At the r2SCAN+rVV10 level, a shorted thin-film capacitor of wurtzite-structured Al0.67Sc0.33N(0001) with Ti-terminated TiN(111) as top and bottom electrodes (8 cation planes thick, ordered alloy with zigzag chains of the rarer cation, rock-salt TiN strained to fit the film, abrupt single-domain model, polarized from bottom to top, with one added N atom in the layer of cation plane 4 from the bottom, one per 55 Å², neutral cell, planes counted from the interface that the polarization points away from) (remark: not checked against measurements; the electrode is strained by up to 5.6%) shows a mean Bader charge per cation in cation plane 1 of 2.16 e, a mean Bader charge per cation in cation plane 2 of 2.22 e, a mean Bader charge per cation in cation plane 3 of 2.23 e, a mean Bader charge per cation in cation plane 4 of 2.22 e, a mean Bader charge per cation in cation plane 5 of 2.23 e and a mean Bader charge per cation in cation plane 6 of 2.23 e.
At the r2SCAN+rVV10 level, a ferroelectric o-phase (Pca21) Hf0.5Zr0.5O2 (001) layer between two grounded O-terminated RuO2 (100) contacts (8 cation planes thick, ordered alloy, rutile RuO2 strained to fit the film, abrupt single-domain model, polarization counted from cubic fluorite, with 1/2 N added for each outermost cation at its top interface, polarized away from the top interface, planes counted from the interface that the polarization points away from) (remark: not checked against measurements) shows a mean Bader charge per cation in cation plane 1 of 2.63 e, a mean Bader charge per cation in cation plane 2 of 2.68 e, a mean Bader charge per cation in cation plane 3 of 2.67 e, a mean Bader charge per cation in cation plane 4 of 2.67 e, a mean Bader charge per cation in cation plane 5 of 2.67 e and a mean Bader charge per cation in cation plane 6 of 2.67 e.
At the r2SCAN+rVV10 level, a ferroelectric o-phase (Pca21) Hf0.5Zr0.5O2 (001) layer between two grounded Ti-terminated TiN (111) contacts (8 cation planes thick, ordered alloy, rock-salt TiN strained to fit the film, abrupt single-domain model, polarization counted from cubic fluorite, polarized from bottom to top, with one added O atom between cation planes 4 and 5 from the bottom, one per 79 Å², neutral cell, planes counted from the interface that the polarization points away from) (remark: not checked against measurements; the added atom left the layer that it was put in; the film became distorted at an interface) shows a mean Bader charge per cation in cation plane 1 of 2.19 e, a mean Bader charge per cation in cation plane 2 of 2.67 e, a mean Bader charge per cation in cation plane 3 of 2.67 e, a mean Bader charge per cation in cation plane 4 of 2.67 e, a mean Bader charge per cation in cation plane 5 of 2.67 e and a mean Bader charge per cation in cation plane 6 of 2.66 e.
According to r2SCAN+rVV10, the Pt(111)/w-Al0.67Sc0.33N(0001)/Pt(111) capacitor in short circuit (8 cation planes thick, ordered alloy with zigzag chains of the rarer cation, fcc Pt strained to fit the film, abrupt single-domain model, with Ti in place of the metal of the electrode's first plane at its top interface, polarized toward the top interface, planes counted from the interface that the polarization points away from) (remark: not checked against measurements; an electrode reconstructed) has a mean Bader charge per cation in cation plane 1 of 2.23 e, a mean Bader charge per cation in cation plane 2 of 2.23 e, a mean Bader charge per cation in cation plane 3 of 2.23 e, a mean Bader charge per cation in cation plane 4 of 2.23 e, a mean Bader charge per cation in cation plane 5 of 2.23 e and a mean Bader charge per cation in cation plane 6 of 2.23 e.
According to r2SCAN+rVV10, the Al(001)/P4mm-PbTiO3(001)/Al(001) junction in short circuit (16 cation layers, TiO2 below, PbO above, fcc Al lattice-matched to the film, abrupt interfaces, monodomain, polarization oriented toward the top interface, numbering from the bottom interface (P points away from it)) (remark: not checked against measurements) has a mean Bader charge per cation in cation plane 1 of 2.18 e, a mean Bader charge per cation in cation plane 2 of 1.42 e, a mean Bader charge per cation in cation plane 3 of 2.26 e, a mean Bader charge per cation in cation plane 4 of 1.42 e, a mean Bader charge per cation in cation plane 5 of 2.27 e and a mean Bader charge per cation in cation plane 6 of 1.42 e.
At the r2SCAN+rVV10 level, a shorted thin-film capacitor of wurtzite-structured Al0.86B0.14N(0001) with Si-terminated NiSi2(111) as top and bottom electrodes (8 cation planes thick, ordered alloy with zigzag chains of the rarer cation, fluorite-type NiSi2 strained to fit the film, abrupt single-domain model, planes counted from the interface that the polarization points away from) (remark: not checked against measurements; the electrode is strained by up to 5.8%; an electrode reconstructed) shows a mean Bader charge per cation in cation plane 1 of 2.36 e, a mean Bader charge per cation in cation plane 2 of 2.36 e, a mean Bader charge per cation in cation plane 3 of 2.36 e, a mean Bader charge per cation in cation plane 4 of 2.36 e, a mean Bader charge per cation in cation plane 5 of 2.36 e and a mean Bader charge per cation in cation plane 6 of 2.36 e.
According to r2SCAN+rVV10, an MFM capacitor at V = 0 (film: Pca21 Hf0.5Zr0.5O2 (111), both electrodes: Ru (0001)) (6 cation planes thick, ordered alloy, hcp Ru strained to fit the film, abrupt single-domain model, polarization counted from cubic fluorite, with Sc in place of all the outermost cations and 1/2 O removed for each outermost cation at its top interface, polarized away from the top interface, planes counted from the interface that the polarization points away from) (remark: not checked against measurements) has a mean Bader charge per cation in cation plane 1 of 2.02 e, a mean Bader charge per cation in cation plane 2 of 2.67 e, a mean Bader charge per cation in cation plane 3 of 2.67 e, a mean Bader charge per cation in cation plane 4 of 2.67 e, a mean Bader charge per cation in cation plane 5 of 2.67 e and a mean Bader charge per cation in cation plane 6 of 2.53 e.